We ran rev-vdW-DF2 on HCOO adsorbed on Rh(111) precovered with 1.3 hfac per nm² (1.57 nm² cell, hfac: hexafluoroacetylacetonate) (remark: this method missed its lab check on clean surfaces) and found that its ΔE_form with H2O, CH4 and H2 gases as the energy reference is 1.01 eV.

We ran PBEsol on rescaled r2SCAN geometries on interstitial argon diffusion in O2 Ru1 (P42/mnm, no. 136) (remark: not checked against measurements; run without spin, though r2SCAN would give the crystal moments; the small cell strains the interstitial, raising its energy; reaching this path from the most stable site may cost more) and found that its migration barrier for 3D diffusion without ZPE correction is 1.41 eV and its 3D diffusion barrier with r2SCAN zero-point correction is 1.40 eV.

When a Li_{Al}-S_{N} pair in wurtzite AlN (most stable configuration of each charge state) is calculated with DFT (r2SCAN) (remark: not checked against measurements), the relaxation volume at charge +1, Fermi level at the top of the valence band is 13.2 Å3, the relaxation volume in charge state +1 with the Fermi level at the conduction band minimum is 20.0 Å3, the linear strain dependence of the formation energy under in-plane biaxial tension on (001), defect charge +1, Fermi level pinned at the valence band edge is -229 meV/%, the dE_f/dε for uniaxial stress ∥ [100] (ε > 0 in tension, q = +1, EF = E_VBM, min. over orientations) is -88 meV/% and the strain coefficient of the formation energy (tension positive) for uniaxial loading along [100] with free lateral relaxation, most positive over orientations, charge +1, Fermi level at EV is -68 meV/%.

We ran HSE06 ΔSCF on r2SCAN+rVV10 geometries on a surface O atom (bonded to Si, and to B of the adsorbate; accepting an H bond from N; level with the adsorbate-free surface's top heavy atom) beside intact adsorbed BF3 on Si3N4(0001) (β phase, OH: 6.0 nm⁻², NH: 6.0 nm⁻²) (areal coverage of 0.67 per square nanometer) (remark: its lab check passed, but had no case like this; the surface is metastable, as it has a lower form; a bond of the surface opens) and found that its O 1s BE (vs. E_vac of the adsorbate-free surface, one-point calibration to experiment) is 536.85 eV.

We ran DFT (r2SCAN) on a C_{Si}-Mg_{Si} pair in 4H-SiC (P63mc, no. 186) (both defects at cubic (k) sites of the Si sublattice, net magnetic moment 1 μB when the charge is -1 and 0 μB when it is -2) (remark: such values missed their lab check) and found that its relaxation energy in charge state -1, from the equilibrium geometry of charge state -2 is 0.33 eV, its Huang–Rhys factor S for relaxation in charge state -1 from the geometry of charge state -2 is 4.5, its accepting-mode phonon energy ħΩ for charge state -1, along the -1/-2 configuration coordinate is 64 meV, its relaxation energy in charge state -2, from the equilibrium geometry of charge state -1 is 0.40 eV, its Huang–Rhys factor S for relaxation in charge state -2 from the geometry of charge state -1 is 5.0 and its accepting-mode phonon energy ħΩ for charge state -2, along the -1/-2 configuration coordinate is 73 meV.

We ran r2SCAN with half a core hole on an O atom (neighbours Zn at 1.93 Å (which has 3 O), Zn at 1.97 Å (4 O), Zn at 2.01 Å (4 O), Zn at 2.02 Å (4 O); 2.79 Å from the defect) at an O vacancy (charge 0; the missing O was bonded to 5 Zn; nearest metals Zn at 1.9 Å, Zn at 2.0 Å, Zn at 2.1 Å, Zn at 2.4 Å and Zn at 2.6 Å) in amorphous Ga-Zn-O with Ga:Zn = 1:5 (remark: such values missed their lab check; a learned potential made the glass) and found that its O K-edge XANES onset shift (same atom, with defect minus without) is -0.21 eV and its O K-edge NEXAFS centroid shift referenced to the same atom without the defect is -0.15 eV.

We ran r2SCAN+rVV10 on C_{Al} in ordered AlSb0.5As0.5 (P-4m2, no. 115) (ordered phase of the alloy) and found that its net atomic charge of C from Bader analysis, defect charge state +1 is -0.94 e, its net atomic charge of C from Bader analysis, defect charge state 0 is -0.84 e and its net atomic charge of C from Bader analysis, defect charge state -1 is -0.73 e.

When the removal of one surface atom as H2O(g) on fluorinated TiO2(anatase)(001), 4.7 nm⁻² terminal F, loaded with 1.6 nm⁻² HF (1.28 nm² slab cell) is calculated with HSE06//r2SCAN+rVV10 (remark: not checked against measurements; a rebuilt layer, which a real surface needn't reach; an upper bound), the minimum removal energy over the sites sampled, any ligands coming from the surface is 1.09 eV.

We ran DFT (r2SCAN) on an H atom (neighbours Zn at 1.74 Å (which has 3 O), Zn at 1.80 Å (4 O); nearest O at 2.66 and 2.77 Å) at an O vacancy holding one H (charge -1; as H on metal; the missing O was bonded to 1 In and 3 Zn; nearest metals Zn at 1.9 Å, Zn at 2.1 Å, Zn at 2.1 Å, In at 2.2 Å and Zn at 3.1 Å) in amorphous In-Zn-O with In:Zn = 1:3 (remark: such values missed their lab check, which had only other elements; a learned potential made the glass; it may ionize in a larger cell; metals trap two of the electrons, and in HSE06 such forms are almost never as stable as charge +1) and found that its C_Q(²H) is 0.061 MHz and its ηQ is 0.04.

We ran optB88-vdW//rev-vdW-DF2 on the reaction Ru(EtCp)(dmpd)* → Ru(EtCp)* + dmpd* on Ru(10-15) precovered with 5.9 CO per nm² (1.69 nm² cell, dmpd: 2,4-dimethylpentadienyl) (remark: the same calculation in rev-vdW-DF2 missed its lab check on clean surfaces' barriers; the barrier may be too high, as the path starts above the reactants' lowest state; only an estimate, as no saddle converged) and found that its activation barrier relative to the adsorbed reactant is 0.32 eV.

When Co(CO)3(NO) adsorbed on Si-terminated CoSi2(111) precovered with 5.4 Co per nm² (1.12 nm² cell) is calculated with r2SCAN+rVV10//rev-vdW-DF2 (remark: the same calculation in rev-vdW-DF2 missed its lab check on clean surfaces; may include the slab's own magnetism; an adsorbed state may be short-lived; it may split as it lands), the energy of adsorption (negative = exothermic) is -2.95 eV.

When an F atom (bonded to Ta of the surface; one of 4 alike) of reacted SF4 (split into S (on Ta) and 4 × F (on Ta)) on bare cubic TaN(100), distorted (coverage 0.65 per nm²) is calculated with RPBE ΔSCF on r2SCAN+rVV10 geometries (remark: not checked against measurements; the thin slab distorts; the surface is metastable, as it has a lower form; the slab is probably too thin, so it may be 0.4 eV off; other products may be lower), the ΔEB(F 1s) + Φ(adsorbate-free surface), relative to the average over 4 F bonded to S in gaseous SF4 is -6.38 eV.